First-principles data

| compound | system | functional | remark | ΔE_elec(separated reactants → TS5, Si–O bond breaking) [kJ mol⁻¹] |
|---|---|---|---|---|
| the aqueous cleavage of the Si-O bond of SiF3-OSi(OH)3 (a cluster model of SiO2) by H3PO4 | 4 further explicit waters, etchant at 1 mol/L, associative path | ωB97M-V/SMD//B3LYP-D4 | this method missed its lab check; the vibrations don't confirm a saddle | -40.0 |